| Compound | Symmetry | System | measured | Theory | Remark | Result |
|---|---|---|---|---|---|---|
| zinc antimonate (ZnSb$_{2}$O$_{6}$) | P4$_{2}$/mnm | - | - | HSE06 hybrid DFT | - | ΔH$_{f}$ -1.45 eV per atom |
| Fe$_{4}$AlSi$_{3}$ | P4/mmm | - | - | r2SCAN meta-GGA | - | B$_{0}$ 260 GPa |
| MgZrS$_{3}$ | C2/m | - | - | DD-r2SCANH with spin-orbit coupling | - | DD-r2SCANH minimum direct gap minus fundamental gap 0.11 eV |
| CeSi2 | I41/amd | - | - | r2SCAN meta-GGA | the magnetic order is undecided | net spin moment 0.30 μ_B/atom |
| LiPb$_{3}$SiSe$_{4}$Br$_{3}$(10$\bar{1}$0) surface | P$\bar{3}$ | - | - | r2SCAN meta-GGA | - | specific surface energy 0.13 J/m^2 |
| Ca$_{8}$Mn$_{15}$BeP$_{16}$ | P1 | - | - | r2SCAN meta-GGA | - | maximum magnetic moment on an individual atom 3.90 Bohr magnetons; saturation magnetization 0.08 T; energy of the lowest non-ferromagnetic order relative to the ferromagnetic state -400 meV per magnetic atom |
| Rb4Si11O24 | P-4 | - | - | r2SCAN meta-GGA | - | computed minimum direct band gap 4.23 eV |
| KTa$_{3}$W$_{2}$Ru$_{4}$As$_{2}$ | P4/mmm | - | - | r2SCAN+rVV10 | - | ΔH$_{f}$ -0.17 eV per atom |
| Hf$_{3}$TiTa$_{4}$Si$_{9}$P$_{3}$S$_{4}$ | P4mm | - | - | r2SCAN meta-GGA | - | mean specific surface energy of the Wulff polyhedron 0.70 J/m^2; fraction of the Wulff shape covered by the predominant {hkl} family 71 %; flatness of the equilibrium crystal shape 5; Wulff shape elongation 1; equilibrium crystal shape (ECS) sphericity Ψ 0.62; energy of formation of a 5 nm nanocrystal -0.757 eV per atom |
| RbMo2O4 | P-1 | - | - | r2SCAN meta-GGA | - | ΔH$_{f}$ -2.06 eV per atom |
| TlAgV2O7 | C2 | - | - | HSE06 hybrid DFT | - | ΔH$_{f}$ -1.71 eV per atom |
| CaTa2O6 | Pm-3 | (100) surface | - | r2SCAN meta-GGA | - | specific surface energy 1.28 J/m^2 |
| ordered HgTe$_{0.75}$Se$_{0.25}$ | Pmn2$_{1}$ | - | - | r2SCAN+rVV10 | - | net spin moment 0.00 μ_B/atom |
| SrCu$_{2}$TiS$_{4}$ | Ama2 | - | - | r2SCAN+rVV10 | - | crystallographic density D$_{x}$ 3.90 g cm⁻³; cohesive energy 4.71 eV per atom |
| TiGeSe | P4/nmm | - | - | r2SCAN meta-GGA | - | mean atomic volume 17.1 Å^3/atom |
| TiO2(B) | C2/m | - | density 3.73 g/cm³ (TiO2(B), monoclinic) | r2SCAN+U | - | crystallographic density D$_{x}$ 3.70 g cm⁻³; energy relative to competing phases 7 meV atom⁻¹ |
| Ta$_{7}$Se$_{2}$S | C2/m | - | - | r2SCAN+rVV10 | - | crystallographic density D$_{x}$ 13.44 g cm⁻³; energy relative to competing phases 55 meV atom⁻¹; cohesive energy 7.18 eV per atom; total DOS at the Fermi energy 0.45 per eV per atom |
| Y$_{8}$MgCd$_{3}$Se$_{16}$ | P$\bar{4}$m2 | - | - | DD-r2SCANH with spin-orbit coupling | - | computed band gap 1.96 eV |
| NaNbTe2 | P-6m2 | - | - | r2SCAN+rVV10 | - | net spin moment 0.00 μ_B/atom |
| KMg$_{2}$BiTe | Pnma | start: r²SCAN | - | G0W0 from r2SCAN | - | lowest direct E$_{g}$^QP (G0W0 from r2SCAN) 2.13 eV; offset of the smallest direct gap above the band gap in G0W0 starting from r2SCAN 0.00 eV |
| NbTe2 | R-3c | - | - | r2SCAN+D4 | - | net spin moment 0.00 μ_B/atom |
| BiAsS$_{4}$ | P2$_{1}$ | - | - | r2SCAN+rVV10 | - | net spin moment 0.00 μ_B/atom |
| K$_{3}$La$_{2}$V$_{3}$O$_{12}$ | C2/c | - | - | G0W0 from r2SCAN (with r2SCAN's spin-orbit coupling added) | - | computed direct bandgap E$_{g}$,dir (G0W0 with SOC) 6.22 eV; computed direct QP gap minus fundamental QP gap (G_0W_0, SOC included) 0.00 eV |
| MgCdAlSi$_{2}$N$_{5}$ | P2$_{1}$ | - | - | HSE06 hybrid DFT | - | mean atomic volume 11.0 Å^3/atom |